crystal, case, method, remark, "log10 of the equilibrium fractional coverage by the intact molecule at 250 °C, ignoring reactions"
amorphous SiO2 with 4.1 OH per 100 Å² of surface, "Mo(C6H6)2 adsorbed on a full inhibitor layer of (dimethylamino)trimethylsilane (bound by SiMe3(NMe2) + H* → SiC3H9* + C2H7N; 2.8 per nm²), 1.45 nm² cell, gas at 10 Pa", transition-state theory on r2SCAN+rVV10, not checked against measurements; a structure isn't fully relaxed; one patch of a glass that a learned potential made; the slab has a lower form; with estimated vibrations, -7.6